First-principles data

| formula | symmetry | case | functional | remark | heat of formation [eV atom⁻¹] |
|---|---|---|---|---|---|
| Co<sub>7</sub>Sn<sub>3</sub> | #12 | - | MACE-MPA-0 (machine-learned potential) | - | 0.11 |
| Mn<sub>2</sub>HfTeO<sub>8</sub> | #65 | spins ferromagnetic | DFT-PBEsol | - | -1.88 |
| NiCo<sub>2</sub>TiO<sub>6</sub> | #146 | - | optB88-vdW | doubtful: it includes the strain energy of another functional's geometry | -1.90 |
| Ti<sub>3</sub>Co<sub>7</sub> | #12 | - | DFT-r2SCAN | doubtful: it includes the strain energy of another functional's geometry | -0.10 |